According to DFT-LDA, the cobalt iron silicide Co$_{2}$FeSi [Fm$\bar{3}$m] (-1.2% uniaxial strain along [001]) has a mean atomic volume of 10 Å3/atom.

According to r²SCAN+SOC, the Pd-Au-Sn compound PdAu$_{4}$Sn [C2/m] has a mean atomic volume of 18 Å3/atom.

According to TPSSh, ZnHgSe2 [Cm] has a mean atomic volume of 26 Å3/atom.

At the DFT (r2SCAN) level, Ge$_{4}$SSe$_{2}$Te [Cmmm] shows a mean atomic volume of 23 Å3/atom.